YTlTe2 (R-3m); HSE; calculated minimum direct band gap 1.92 eV
PON (Cc); r²SCAN; total magnetic moment per atom 0.00 μ_B/atom